Calculations on Zr2SSe3 (P-3m1) with rVV10 yield a computed band gap of 0.30 eV. Calculations on Sc2ZnSnN4 (Pm) with HSE06 hybrid DFT yield a computed band gap of 2.01 eV. Calculations on Zr2TaSiC4 (P3m1) with HSE06 hybrid DFT yield a computed band gap of 0.00 eV. With HSE06 hybrid DFT, we obtain for PbGe8C (R3m) a computed band gap of 0.00 eV.